Computed values

At the HSE level, iridium incorporated on the zinc sublattice (Ir<sub>Zn</sub>) in zinc-blende ZnSe in F-43m shows a zero-phonon transition energy for electron capture by the q = +1 defect of 1.76 eV, a reorganisation energy λ for electron capture by a centre of charge +1 of 0.29 eV, an avg. phonon energy (e⁻ capture at q = +1) of 25 meV, a lower bound on the Huang–Rhys factor S for electron capture in charge state +1 of 11.6, a classical barrier for electron capture by multiphonon emission at a center of charge +1 of 1.82 eV and an emission peak energy for radiative electron capture in charge state +1 of 1.46 eV.

According to HSE, antimony incorporated on the magnesium sublattice (Sb<sub>Mg</sub>) in ordered Mg<sub>0.25</sub>Zn<sub>0.75</sub>Se in P-43m (an ordered alloy) has a zero-phonon transition energy for electron capture by the q = +2 defect of 2.04 eV, a reorganisation energy λ for electron capture by a centre of charge +2 of 0.35 eV, an avg. phonon energy (e⁻ capture at q = +2) of 24 meV, a lower bound on the Huang–Rhys factor S for electron capture in charge state +2 of 14.4, a classical barrier for electron capture by multiphonon emission at a center of charge +2 of 2.06 eV and an emission peak energy for radiative electron capture in charge state +2 of 1.69 eV.

At the DD-RSH-CAM level, Al-site Bi in cubic AlIn3As4 in P-43m (ordered alloy) shows a ZPL position for hole capture by a center of charge 0 of 0.75 eV, a reorganisation energy λ for hole capture by a centre of charge 0 of 0.13 eV, a mean energy of the phonons coupled to hole capture by a centre of charge 0 of 22 meV, a lower limit of the Huang-Rhys parameter for hole capture at q = 0 of 5.8, a classical hole capture barrier from the configuration coordinate diagram (initial charge 0) of 0.78 eV and an emission peak energy for radiative hole capture in charge state 0 of 0.62 eV.

According to DD-RSH-CAM, potassium in an interstitial position (K<sub>i</sub>) in YAG (yttrium aluminium garnet) in Ia-3d (remark: a lower state may be missing; the carriers may be the host's own; this method missed its lab check on levels) has a ZPL position for hole capture by a center of charge 0 of 7.61 eV, a reorganisation energy λ for hole capture by a centre of charge 0 of 1.20 eV, a mean energy of the phonons coupled to hole capture by a centre of charge 0 of 61 meV, a lower limit of the Huang-Rhys parameter for hole capture at q = 0 of 19.6, a classical hole capture barrier from the configuration coordinate diagram (initial charge 0) of 8.57 eV and an emission peak energy for radiative hole capture in charge state 0 of 6.41 eV.

At the DD-RSH-CAM level, gadolinium incorporated on the aluminum sublattice (Gd<sub>Al</sub>) in ordered Ga<sub>0.125</sub>Al<sub>0.875</sub>N in Cm (an ordered alloy, on the 2a site with 4 N neighbours at a mean 1.90 Å) shows a zero-phonon transition energy for electron capture by the q = +1 defect of 5.17 eV, a reorganisation energy λ for electron capture by a centre of charge +1 of 0.74 eV, an avg. phonon energy (e⁻ capture at q = +1) of 70 meV, a lower bound on the Huang–Rhys factor S for electron capture in charge state +1 of 10.7, a classical barrier for electron capture by multiphonon emission at a center of charge +1 of 6.59 eV and an emission peak energy for radiative electron capture in charge state +1 of 4.43 eV.

At the DD-RSH-CAM level, tantalum incorporated on the zinc sublattice (Ta<sub>Zn</sub>) in cubic zinc monosulfide shows a zero-phonon transition energy for electron capture by the q = +2 defect of 2.53 eV, a reorganisation energy λ for electron capture by a centre of charge +2 of 0.37 eV, an avg. phonon energy (e⁻ capture at q = +2) of 37 meV, a lower bound on the Huang–Rhys factor S for electron capture in charge state +2 of 9.9, a classical barrier for electron capture by multiphonon emission at a center of charge +2 of 3.17 eV and an emission peak energy for radiative electron capture in charge state +2 of 2.16 eV.

According to r2SCAN with HSE06 band edges, rhodium incorporated on the lithium sublattice (Rh<sub>Li</sub>) in ferroelectric lithium metatantalate in R3c has a ZPL position for hole capture by a center of charge 0 of 3.73 eV, a reorganisation energy λ for hole capture by a centre of charge 0 of 1.26 eV, a mean energy of the phonons coupled to hole capture by a centre of charge 0 of 56 meV, a lower limit of the Huang-Rhys parameter for hole capture at q = 0 of 22.4, a classical hole capture barrier from the configuration coordinate diagram (initial charge 0) of 1.21 eV and a 300 K emission peak width (FWHM) for capture of a VBM hole by the 0 charge state of 0.70 eV.

According to r2SCAN with HSE06 band edges, gold incorporated on the gallium sublattice (Au<sub>Ga</sub>) in zinc-blende gallium monophosphide has a ZPL position for hole capture by a center of charge -2 of 1.24 eV, a reorganisation energy λ for hole capture by a centre of charge -2 of 0.11 eV, a mean energy of the phonons coupled to hole capture by a centre of charge -2 of 32 meV, a lower limit of the Huang-Rhys parameter for hole capture at q = -2 of 3.4, a classical hole capture barrier from the configuration coordinate diagram (initial charge -2) of 2.88 eV and a 300 K emission peak width (FWHM) for capture of a VBM hole by the -2 charge state of 0.19 eV.